DFT results

| crystal | symmetry | system | method | remark | theoretical energy gap [eV] |
|---|---|---|---|---|---|
| IrPd3 | Pm-3m, No. 221 | fixed IrRh3 cell | HSE12s | - | 0.0 |
| Ba2HfSe4 | P21/m, No. 11 | - | r²SCANh | - | 3.1 |
| CSe2 | P42/mnm | at 4.5 GPa | optB88-vdW | - | 1.0 |
| MgTiFe4 | F-43m, No. 216 | +1% uniaxial deformation along [111] | PBEsol | doubtful | 0.0 |